DFT results

[GGA-PBE] orthorhombic Sr2HfZrO6 in Pmm2: electron effective mass = 0.57 electron masses
[DFT-LDA] monoclinic Zn3GeO4 in Cm (remark: doubtful: the gap is so narrow that the bands may be inverted): electron effective mass = 0.16 electron masses
[DFT-LDA] orthorhombic GaB3N2P2 in Pmm2, under an applied pressure of 8 GPa: electron effective mass = 0.41 electron masses
[DFT-LDA] MgZnO2 in R3m, +2.4% biaxial strain in the (0001) plane: electron effective mass = 0.24 electron masses
[GGA-PBEsol] rhombohedral ordered ZnS0.2Se0.8 in R3m, biaxial ε∥ = +0.5%, (0001) plane: electron effective mass = 0.11 electron masses
[WC] GeBiSbTe4, two-dimensional structure, under an in-plane biaxial strain of +1% (remark: doubtful: the gap is so narrow that the bands may be inverted): electron effective mass = 0.09 electron masses
[GGA-PBEsol] rhombohedral Pb3CdSe2Te2 in R3m, shear strain of +1.5% between the [11-20] and [1-100] directions (remark: doubtful): electron effective mass = 0.18 electron masses
[DFT-LDA] rhombohedral ordered Sn0.2Si0.8C in R3m, biaxial ε∥ = +1%, (10-10) plane (remark: doubtful: the gap is so narrow that the bands may be inverted): electron effective mass = 0.31 electron masses
[GFN1-xTB (tight binding)] orthorhombic AlB3N4 in Imm2, under an applied pressure of 2 GPa: electron effective mass = 0.84 electron masses
[GGA-PBE] monoclinic Y2GaAlP4 in Cm: electron effective mass = 0.19 electron masses
[GGA-PBE] GaAl2N3 in P3m1: electron effective mass = 0.24 electron masses
[PBE+D3(BJ)] tetragonal Sr3Ga2O5Cl2 in I4/mmm: electron effective mass = 0.32 electron masses
[DFT-LDA] tetragonal lead hafnium oxide in P4mm: electron effective mass = 0.31 electron masses
[r2SCAN meta-GGA] corundum-type In2O3 in R-3c, +3% shear strain between [1-100] and [0001]: electron effective mass = 0.19 electron masses; vs experiment: unstrained In2O3 (Ia-3): electron mass 0.3 m_e (crystalline)
[GGA-PBEsol] monoclinic CuSbSe2O8 in Pm (remark: doubtful: the gap is so narrow that the bands may be inverted): electron effective mass = 1.27 electron masses
[GGA-PBEsol] monoclinic ordered Al0.5Ga1.5O3 in Cm, biaxial ε∥ = +2%, (010) plane: electron effective mass = 0.26 electron masses
[r2SCAN meta-GGA] monoclinic Hf2TiGeO8 in Cm: electron effective mass = 5.51 electron masses
[GGA-PBE] orthorhombic tantalum(V) oxide in Cmmm, uniaxially strained by +3% along [100], zero transverse strain (remark: doubtful): electron effective mass = 0.42 electron masses
[WC] tetragonal ordered Ge0.5Si0.5O2 in I41md: electron effective mass = 0.37 electron masses
[r2SCAN meta-GGA] trigonal YScAlN3 in P3m1: electron effective mass = 0.31 electron masses
[GGA-PBE] rhombohedral lithium metaniobate in R-3, lattice parameters set to LiAsO3 values: electron effective mass = 1.40 electron masses
[r2SCAN meta-GGA] tetragonal Pb2HfSnO6 in P4/mmm, under an applied pressure of 15 GPa (remark: doubtful): electron effective mass = 0.28 electron masses
[LAK] orthorhombic ZrSi2O6 in C222, under an applied pressure of 4.5 GPa: electron effective mass = 0.56 electron masses
[GGA-PBEsol] KNaMgF4 in I4mm, -1.2% biaxial strain in the (001) plane: electron effective mass = 0.57 electron masses